Calculated properties

Crystal & Case & Theory & Remark & -1/-2 CTL referenced to the 4H-SiC VBM [eV] \\
\hline
a Si vacancy with added H near the interface of SiO2 on the polar faces of 4H-SiC & 0.7 Å into the 4H-SiC from interface 1, the Si face, (0001), of 4H-SiC against SiO2 & HISS & one site in one model; a broken-symmetry spin state; the same calculation in HSE06 missed its lab check & 2.38 \\
a C vacancy near the interface of Al2O3 on 4H-SiC(0001) & 1.4 Å into the 4H-SiC from interface 1, the Si face, (0001), of 4H-SiC against Al2O3, at a site bonded to 4 Si & r2SCAN & one site in one model; a metastable level in HSE06; the same calculation in HSE06 missed its lab check & 2.34 \\